DFT results

PBEsol gives the A step (close-packed, with a square microfacet) on the (111) surface of CoSi2 (fluorite structure, unreconstructed, terrace ending in a whole Si-Co-Si layer, one layer high, from the vicinal (335) surface with terraces 11.9 Å wide, third lowest-energy edge termination in PBEsol at midway chemical potentials, whose least coordinated atom is Co with 4 neighbours, with 1 fewer Si atom per period than the crystal and its terraces would have) (remark: the same calculation in r2SCAN+rVV10 missed its lab check) a step formation energy per period at chemical potentials midway between the elemental limits of 1525 meV, a formation energy per unit length of step edge (chemical potentials centered between the pure-element bounds) of 405.9 meV/Å, a step formation energy per period in the Co-rich limit (μ_Co of pure Co) of 1087 meV and a step formation energy per period in the Si-rich limit (μ_Si of pure Si) of 1963 meV.
r²SCAN+rVV10 on rescaled PBEsol geometries predicts that the open step (edge ∥ [11-2]) on the (111) surface (N termination) of TiN (Fm-3m, #225) (step of single-layer height, not reconstructed, (153) vicinal model, terrace width = 4.5 Å, energetically preferred edge termination (PBEsol, midpoint chemical potentials), lowest edge coordination number 3 at N, step excess ΔN_N = −1 per period with respect to bulk and terraces) (remark: this method missed its lab check; the unreconstructed terrace may be unstable against steps) has a step formation energy per period at chemical potentials midway between the elemental limits of -503 meV, a formation energy per unit length of step edge (chemical potentials centered between the pure-element bounds) of -96.9 meV/Å, a step formation energy per period in the Ti-rich limit (μ_Ti of pure Ti) of -2548 meV and a step formation energy per period in the N-rich limit (μ_N of pure N) of 1543 meV.